DFT results

orthorhombic La4NiO8 [Cmmm], applied [010]–[001] shear of +4.5%
functional: r²SCAN
mean distance to the nearest neighbour: 2.080 Å
shortest distance from Ni to its first shell of neighbours: 1.828 Å
longest distance from Ni to its first shell of neighbours: 1.999 Å

hexagonal GaMg2 [P-62c], at 8 GPa
functional: PBEsol
density of states within about 0.4 eV of the Fermi level: 0.318 states/eV per atom

CrCdO6I [P-31c], spins alternating (0001) planes
functional: r²SCAN
lattice constant a: 5.115 Å
lattice constant c: 9.651 Å
density: 5.883 g/cm³
mean distance to the nearest neighbour: 1.947 Å

orthorhombic Pb2S3Sn [Pmmn]
functional: sX-LDA
calculated band gap: 0.87 eV

rhombohedral Mo2Ru5 [R-3m]
functional: PET-OMAD-S (machine-learned potential)
bulk modulus: 295 GPa

orthorhombic InN2Sc [Pmc21]
functional: PBEsol
remark: without LO-TO splitting
highest zone-center phonon frequency: 598 cm⁻¹

ScInTe2 [R-3m]
functional: HSE06
elastic constant C33: 58.38 GPa
elastic constant C44: 27.11 GPa
Poisson's ratio (Hill average): 0.237
longitudinal speed of sound in a polycrystal: 3.386 km/s
transverse speed of sound in a polycrystal: 1.988 km/s
elastic Debye temperature: 208.8 K

orthorhombic Ba3OSi [Imma]
functional: r²SCAN
elastic Debye temperature: 187.6 K